Calculated properties

Compound; Case; Method; Remark; Height of the proposed path's energy maximum above the individually adsorbed products [eV]; Peak energy of the proposed reaction pathway with respect to the gaseous reactant [eV]
Si2H6* → SiH3SiH2* + H* on Co/Si-terminated CoSi(100) with 3.4 preadsorbed CO per nm²; surface cell area 1.17 nm²; r²SCAN+rVV10//rev-vdW-DF2; "the same calculation in rev-vdW-DF2 missed its lab check on clean surfaces' barriers; no saddle was found on the path; the slab's lower magnetic state isn't used; the top lies below the separated reactants or products"; 0.58; -2.71